DFT results

Calculations on an O atom (neighbours Ga at 1.86 Å (which has 4 O), Zn at 1.98 Å (4 O), Zn at 2.24 Å (4 O), In at 2.25 Å (5 O); 2.43 Å from the defect) at an O vacancy (charge +2; the missing O was bonded to 2 In, 1 Ga and 1 Zn; nearest metals Ga at 2.1 Å, In at 2.4 Å, Zn at 2.6 Å, In at 2.8 Å and Zn at 3.2 Å) in amorphous InGaZnO4 with HSE06 on r²SCAN geometries (remark: such values missed their lab check; a learned potential made the glass; includes a lasting rearrangement of the glass) yield a ¹⁷O quadrupole coupling C_Q (eQV_zz/h) of 2.66 MHz and an asymmetry ηQ of the quadrupole coupling tensor of 0.73.